[DFT-r2SCAN] TiAg (Pmma), +2.4% biaxial strain in the (010) plane: cell parameter a = 4.771 Å, lattice constant b = 2.844 Å, unit cell dimension c = 5.192 Å, ρ = 7.343 g cm⁻³, ⟨d_NN⟩ = 2.844 Å, minimum first-shell distance around Ag = 2.844 Å
[DFT-r2SCAN] rhombohedral ordered CaS0.5Se0.5 (R-3m), -1.5% axial strain in the [0001] direction: cell parameter a = 4.133 Å, unit cell dimension c = 19.88 Å, ρ = 3.239 g cm⁻³, ⟨d_NN⟩ = 2.889 Å, minimum first-shell distance around Ca = 2.872 Å, largest Ca–ligand distance in the first coordination shell = 2.939 Å
[DFT-r2SCAN] trigonal indium tin antimonide (InSnSb) (P3m1), -0.75% axial strain in the [0001] direction: cell parameter a = 4.346 Å, unit cell dimension c = 5.402 Å, ρ = 6.675 g cm⁻³, ⟨d_NN⟩ = 3.022 Å, minimum first-shell distance around Sn = 2.981 Å, largest Sn–ligand distance in the first coordination shell = 3.187 Å
[DFT-r2SCAN] tetragonal AlB2N2P (I-4m2), +1.5% axial strain in the [001] direction: cell parameter a = 2.969 Å, unit cell dimension c = 12.82 Å, ρ = 3.161 g cm⁻³, ⟨d_NN⟩ = 1.777 Å, minimum first-shell distance around B = 1.721 Å, largest B–ligand distance in the first coordination shell = 1.910 Å
[DFT-r2SCAN] monoclinic calcium yttrium lithium sulfide (CaYLiS3) (C2/m): cell parameter a = 16.79 Å, lattice constant b = 3.867 Å, unit cell dimension c = 8.095 Å, ρ = 3.027 g cm⁻³, ⟨d_NN⟩ = 2.644 Å, ∠(a, c) of the conventional cell = 104.3 °
[DFT-r2SCAN] monoclinic LaCO (C2/m): cell parameter a = 7.087 Å, lattice constant b = 4.003 Å, unit cell dimension c = 7.351 Å, ρ = 5.341 g cm⁻³, ⟨d_NN⟩ = 2.018 Å, average distance between O and its 4 nearest neighbours = 2.418 Å
[DFT-r2SCAN] rhombohedral ordered Si0.5Ge0.1Sn0.4 (R3m), under an applied pressure of 2 GPa: cell parameter a = 4.152 Å, unit cell dimension c = 50.76 Å, ρ = 4.521 g cm⁻³, ⟨d_NN⟩ = 2.432 Å, minimum first-shell distance around Sn = 2.557 Å, largest Sn–ligand distance in the first coordination shell = 2.801 Å
[DFT-r2SCAN] tetragonal intermetallic SrZrPd2 (P4/mmm), -1% biaxial strain parallel to (001): cell parameter a = 3.417 Å, ⟨d_NN⟩ = 2.943 Å, minimum first-shell distance around Zr = 2.812 Å, largest Zr–ligand distance in the first coordination shell = 2.812 Å
[r2SCAN+D3(BJ)] ZrTe2S6 (C2/m): cell parameter a = 12.06 Å, lattice constant b = 3.746 Å, unit cell dimension c = 10.61 Å, ρ = 4.079 g cm⁻³, ⟨d_NN⟩ = 2.599 Å, ∠(a, c) of the conventional cell = 113.8 °
[DFT-HSE06] ScCuO2 (C2/m): cell parameter a = 5.582 Å, lattice constant b = 3.223 Å, unit cell dimension c = 5.982 Å, ρ = 4.563 g cm⁻³, ⟨d_NN⟩ = 1.903 Å, average distance between Sc and its 6 nearest neighbours = 2.117 Å
[DFT-r2SCAN] trigonal indium gallium arsenide (InGa5As6) (P31m): cell parameter a = 7.007 Å, unit cell dimension c = 6.666 Å, ρ = 5.348 g cm⁻³, ⟨d_NN⟩ = 2.466 Å
[DFT-r2SCAN] Au2Ag8InSb (C2/m), at 2.5 GPa: cell parameter a = 8.258 Å, lattice constant b = 8.193 Å, unit cell dimension c = 6.665 Å, ρ = 11.55 g cm⁻³, ⟨d_NN⟩ = 2.886 Å, minimum first-shell distance around Au = 2.908 Å
[DFT-r2SCAN] orthorhombic BiNbO4 (bismuth orthoniobate) (Cmc2_1), +2% biaxial strain parallel to (001): cell parameter a = 3.993 Å, lattice constant b = 15.40 Å, unit cell dimension c = 5.568 Å, ρ = 7.095 g cm⁻³, ⟨d_NN⟩ = 2.024 Å, minimum first-shell distance around Bi = 2.256 Å; vs measured: unstrained BiNbO4 (phase not stated): density = 7.297 g/cm³ (from XRD lattice parameters)
[DFT-r2SCAN] HgMgSe2 (Cm), at 4 GPa: cell parameter a = 13.92 Å, lattice constant b = 4.225 Å, unit cell dimension c = 7.177 Å, ρ = 6.129 g cm⁻³, ⟨d_NN⟩ = 2.534 Å, mean bond length between the Mg site and its 4 nearest neighbours = 2.511 Å
[DFT-r2SCAN] orthorhombic intermetallic V2Al (Cmcm): cell parameter a = 4.250 Å, lattice constant b = 9.386 Å, unit cell dimension c = 4.161 Å, ρ = 5.156 g cm⁻³, ⟨d_NN⟩ = 2.556 Å, minimum first-shell distance around V = 2.538 Å
[DFT-r2SCAN] monoclinic rubidium potassium gold arsenide (RbKAuAs) (P2_1/m), -0.75% biaxial strain parallel to (010): cell parameter a = 6.185 Å, lattice constant b = 6.423 Å, unit cell dimension c = 6.516 Å, ρ = 5.308 g cm⁻³, ⟨d_NN⟩ = 2.960 Å, minimum first-shell distance around Rb = 3.472 Å